Computed values

We ran GGA-PBEsol on N at the Σ11 (113)[1-10] symmetric tilt grain boundary in fcc Au (one solute atom per 0.71 nm²) (remark: the same calculation in r2SCAN missed its lab check) and found that its segregation energy from an interstitial site in bulk Au (negative if bound) (most stable site) is -0.50 eV.